Computed values

crystal, symmetry, system, theory, remark, result
Ca3La3(BO3)5, "P6_3mc, No. 186", -, r²SCAN, -, Ca phonon band center 244 cm^-1; La phonon band center 132 cm^-1; B phonon band center 892 cm^-1; O phonon band center 469 cm^-1
Cu2HgGeSe2S2, "Fmm2, No. 42", -, r²SCAN, -, formation energy per atom -0.33 eV atom⁻¹
O3-NaCrO2, R-3m, -, HSE06, -, ε_inf 3.80; refraction index 1.95; Δn 0.334; electronic zero-frequency reflectivity R(0) 0.104; electronic dipole polarizability 4.68 Å³ per formula unit
SrLaCuGaO5, "Cm, No. 8", -, r²SCAN, -, average self-force constant of Sr 125 N/m; average self-force constant of La 160 N/m; average self-force constant of Cu 249 N/m; average self-force constant of Ga 360 N/m; average self-force constant of O 168 N/m
CdI2-type MgCl2, -, holes, HSE06 with spin–orbit coupling, -, absolute Seebeck coefficient S(T = 300 K) at doping level N = 1e+18 cm⁻³ 604 μV/K; absolute Seebeck coefficient S(T = 300 K) at doping level N = 1e+19 cm⁻³ 406 μV/K; absolute Seebeck coefficient S(T = 300 K) at doping level N = 1e+20 cm⁻³ 213 μV/K; absolute Seebeck coefficient S(T = 300 K) at doping level N = 1e+21 cm⁻³ 62 μV/K
ScSi4B18C, "C2/m, No. 12", at 600 kelvin, r²SCAN, -, 50% quantile of the κL-weighted phonon frequency distribution for a 100 nm grain size 173 cm^-1; 90% quantile of the κL-weighted phonon frequency distribution for a 100 nm grain size 467 cm^-1
Ba2Ca2P2O, "I4/mmm, No. 139", conduction electrons, HSE06 with spin–orbit coupling, -, absolute Seebeck coefficient S(T = 300 K) at doping level N = 1e+18 cm⁻³ -360 μV/K; absolute Seebeck coefficient S(T = 300 K) at doping level N = 1e+19 cm⁻³ -175 μV/K; absolute Seebeck coefficient S(T = 300 K) at doping level N = 1e+20 cm⁻³ -54 μV/K
Mg2ZnO3, P-3m1, holes, HSE06 with spin–orbit coupling, -, absolute Seebeck coefficient S(T = 600 K) at doping level N = 1e+18 cm⁻³ 799 μV/K; absolute Seebeck coefficient S(T = 600 K) at doping level N = 1e+19 cm⁻³ 601 μV/K; absolute Seebeck coefficient S(T = 600 K) at doping level N = 1e+20 cm⁻³ 405 μV/K; absolute Seebeck coefficient S(T = 600 K) at doping level N = 1e+21 cm⁻³ 225 μV/K
delafossite CuRhO2, "R-3m, No. 166", -, r²SCAN, -, specific heat at constant volume at 298 K 0.374 J g⁻¹ K⁻¹
BaGeF6, R-3m, holes, r2SCAN with spin–orbit coupling, -, absolute Seebeck coefficient S(T = 300 K) at doping level N = 1e+18 cm⁻³ 664 μV/K; absolute Seebeck coefficient S(T = 300 K) at doping level N = 1e+19 cm⁻³ 466 μV/K; absolute Seebeck coefficient S(T = 300 K) at doping level N = 1e+20 cm⁻³ 271 μV/K; absolute Seebeck coefficient S(T = 300 K) at doping level N = 1e+21 cm⁻³ 104 μV/K
InSiS3, P-31m, -, r2SCAN+rVV10, -, "root mean square atomic displacement (In, ∥ c, 298 K) 0.155 Å; root mean square atomic displacement (In, ⊥ c, 298 K) 0.092 Å; root mean square atomic displacement (Si, ∥ c, 298 K) 0.127 Å; root mean square atomic displacement (Si, ⊥ c, 298 K) 0.085 Å; root mean square atomic displacement (S, ∥ c, 298 K) 0.134 Å; root mean square atomic displacement (S, ⊥ c, 298 K) 0.095 Å"
Y4TiO4Se4, "C2/m, No. 12", -, HSE06 with spin–orbit coupling, -, thermoelectric power of the undoped crystal along its lowest-resistivity direction at 600 K -243 μV/K; thermoelectric power of the undoped crystal along its lowest-resistivity direction at 900 K -310 μV/K; intrinsic Seebeck coefficient along the second most conductive axis at 600 K 656 μV/K; intrinsic Seebeck coefficient along the second most conductive axis at 900 K 595 μV/K; intrinsic thermopower along the third most conductive direction at 600 K 977 μV/K; intrinsic thermopower along the third most conductive direction at 900 K 664 μV/K
UAs, R-3m, -, r²SCAN, -, DOS(EF) (with SOC) 0.77 per eV per atom
Cu3AsSe2S2, "C2, No. 5", holes, r2SCAN with spin–orbit coupling, "The undoped crystal's own electrons and holes change the coefficient by 10 μV/K or more up to 10²¹ per cm³ at 300 K, up to 10²¹ at 600 K and up to 10²¹ at 900 K, and the second set's often at heavier doping and lower temperature too. Those values hang on the overlap, and on giving electrons and holes the same relaxation time. r2SCAN can close a real gap. HSE06 gives these bands a gap of 0.21 eV", highest power factor normalised by the relaxation time at 300 K 7.8 ×10¹⁰ W/(m K² s); highest power factor normalised by the relaxation time at 600 K 25 ×10¹⁰ W/(m K² s); highest power factor normalised by the relaxation time at 900 K 38 ×10¹⁰ W/(m K² s)
CdGeP2 chalcopyrite, -, -, r²SCAN, -, temperature coefficient of the valence band edge at 300 K (fixed lattice) 0.06 meV/K; ZPR_v at fixed lattice constants 18 meV; phonon-induced shift of the valence band top at T = 300 K in a fixed cell 29 meV
BaCa2Bi2 intermetallic, "P-3m1, No. 164", -, r2SCAN+rVV10, -, one-dimensional r.m.s. amplitude of vibration of barium atoms at 298 K 0.119 Å; one-dimensional r.m.s. amplitude of vibration of calcium atoms at 298 K 0.120 Å; one-dimensional r.m.s. amplitude of vibration of bismuth atoms at 298 K 0.114 Å
lanthanum platinum silicide (LaPtSi2), "Cmcm, No. 63", -, r²SCAN, -, "vF,rms 0.71 ×10⁶ m/s; logarithmic average phonon frequency ω_log 19 meV; λ-weighted rms phonon frequency √⟨ω²⟩ 25 meV; λ⟨(ħω)²⟩ 220 meV²; λ-weighted median phonon energy 21 meV; maximum phonon energy 45 meV"
Sr3Te2S, "P-3m1, No. 164", conduction electrons, r2SCAN with spin–orbit coupling, -, highest power factor normalised by the relaxation time at 300 K 10 ×10¹⁰ W/(m K² s); highest power factor normalised by the relaxation time at 600 K 29 ×10¹⁰ W/(m K² s); highest power factor normalised by the relaxation time at 900 K 50 ×10¹⁰ W/(m K² s)
indium tin oxide (In2SnO5), "Cmcm, No. 63", -, r²SCAN, -, ε_inf 3.89; ionic dielectric constant 6.44; refraction index 1.97; Δn 0.054; electronic zero-frequency reflectivity R(0) 0.107; electronic dipole polarizability 13.3 Å³ per formula unit
InAl(BO3)2, "R-3, No. 148", conduction electrons, r2SCAN with spin–orbit coupling, -, absolute Seebeck coefficient S(T = 900 K) at doping level N = 1e+18 cm⁻³ -582 μV/K; absolute Seebeck coefficient S(T = 900 K) at doping level N = 1e+19 cm⁻³ -384 μV/K; absolute Seebeck coefficient S(T = 900 K) at doping level N = 1e+20 cm⁻³ -196 μV/K; absolute Seebeck coefficient S(T = 900 K) at doping level N = 1e+21 cm⁻³ -63 μV/K
Ba2Ag2CoO2Se2, "I4/mmm, No. 139", -, r2SCAN and PBEsol+U, -, highest LO frequency of the IR-active modes 394 cm^-1
zinc scandium indium fluoride (ZnScInF6), "P312, No. 149", -, r²SCAN, -, specific heat at constant volume at 298 K 0.579 J g⁻¹ K⁻¹
perovskite BiInO3, "Pna2_1, No. 33", -, r²SCAN, -, αa (300 K) 3.1 ×10⁻⁶ K⁻¹; thermal expansion coefficient along the b axis at 300 K 15.6 ×10⁻⁶ K⁻¹; linear thermal expansion coefficient along the c axis at 300 K 10.3 ×10⁻⁶ K⁻¹
PtGeO4, "C2/m, No. 12", -, r2SCAN+rVV10, -, "rms vibrational amplitude of Pt in the a direction at 298 K 0.085 Å; Pt rms displacement from equilibrium along b, ⟨u_b²⟩^(1/2), at 298 K 0.047 Å; root mean square atomic displacement (Pt, ∥ c, 298 K) 0.046 Å; rms vibrational amplitude of Ge in the a direction at 298 K 0.094 Å; Ge rms displacement from equilibrium along b, ⟨u_b²⟩^(1/2), at 298 K 0.053 Å; root mean square atomic displacement (Ge, ∥ c, 298 K) 0.052 Å"
KVH2Cl8, P-1, -, r2SCAN+rVV10, -, K phonon band center 83 cm^-1; V phonon band center 234 cm^-1; H phonon band center 1112 cm^-1; Cl phonon band center 157 cm^-1
Y2Ag2SeS3, "Cm, No. 8", at 300 kelvin, r²SCAN, -, lattice thermal conductivity κL of an individual 100 nm crystallite along the a axis 1.2 W/m·K; intragranular κ_lat along the b axis (grain size 100 nm) 1.2 W/m·K; intragranular κ_lat along the c axis (grain size 100 nm) 1.1 W/m·K
Sr2SeS, "R-3m, No. 166", at 300 kelvin, r2SCAN+rVV10, -, lattice thermal conductivity κL in the a direction 8.3 W/m·K; κL along b 8.3 W/m·K; LTC along the c-axis 8.5 W/m·K
Ca10Si3O12(SO4)3F2, "P-6, No. 174", -, r²SCAN, -, frequency of the strongest IR mode 913 cm^-1; intensity of the strongest infrared line 4089 km/mol; total infrared absorption intensity 24976 km/mol; highest LO frequency of the IR-active modes 1189 cm^-1
Sc2WO6, P42/mnm, at 300 K, r²SCAN, -, median mean free path of heat-carrying phonons 53 nm; κ-weighted median phonon speed 3.4 km/s; median relaxation time τ of the heat carriers 12 ps
calcium yttrium hafnium oxide (CaY2HfO6), "R3, No. 146", -, HSE06, -, ε_inf 3.61; refraction index 1.90; Δn 0.047; electronic zero-frequency reflectivity R(0) 0.096; electronic dipole polarizability 15.5 Å³ per formula unit
vanadium zinc nitride (V3Zn2N), "P4_132, No. 213", conduction electrons, r2SCAN with spin–orbit coupling, "The undoped crystal's own electrons and holes change the coefficient by 10 μV/K or more up to 10²¹ per cm³ at 300 K, up to 10²¹ at 600 K and up to 10²¹ at 900 K, and the second set's often at heavier doping and lower temperature too. Those values, of which some even have their sign reversed, hang on the overlap, and on giving electrons and holes the same relaxation time. r2SCAN can close a real gap. HSE06 gives these bands no gap", absolute Seebeck coefficient S(T = 600 K) at doping level N = 1e+18 cm⁻³ -20 μV/K; absolute Seebeck coefficient S(T = 600 K) at doping level N = 1e+19 cm⁻³ -20 μV/K; absolute Seebeck coefficient S(T = 600 K) at doping level N = 1e+20 cm⁻³ -22 μV/K; absolute Seebeck coefficient S(T = 600 K) at doping level N = 1e+21 cm⁻³ -35 μV/K
Cd4TeSe3, "R3m, No. 160", holes, r2SCAN with spin–orbit coupling, "The undoped crystal's own electrons and holes change the coefficient by 10 μV/K or more up to 10¹⁹ per cm³ at 600 K and up to 10¹⁹ at 900 K, and the second set's often at heavier doping and lower temperature too. Those values, of which some even have their sign reversed, hang on the gap, and on giving electrons and holes the same relaxation time. r2SCAN usually makes a gap too narrow. HSE06 gives these bands a gap of 0.63 eV", highest power factor normalised by the relaxation time at 300 K 3.3 ×10¹⁰ W/(m K² s); highest power factor normalised by the relaxation time at 600 K 5.6 ×10¹⁰ W/(m K² s); highest power factor normalised by the relaxation time at 900 K 8.8 ×10¹⁰ W/(m K² s)